luzonite Ga0.75Al0.25As [#215], Si interstitial defect, atomically ordered alloy / HSE06 / nearest-neighbor Si-Ga distance (charge state +2) 2.64 Å / nearest-neighbor Si-Ga distance (charge state 0) 2.27 Å / nearest-neighbor Si-Ga distance (charge state -2) 2.31 Å